Ga3AlPBi3 (Pmm2) / DFT-PBEsol / K$_0$ 49 GPa
orthorhombic Au$_3$Ni$_3$Mn$_2$ (Pmmm, #47) / MACE-MPA-0 (machine-learned potential) / K$_0$ 150 GPa
Ba5As2OSe (P4/mmm) / DFT-HSE06 / K$_0$ 39 GPa
rhombohedral Ag$_3$RhCa$_4$ (R$\bar{3}$m, #166) / DFT-PBEsol / K$_0$ 49 GPa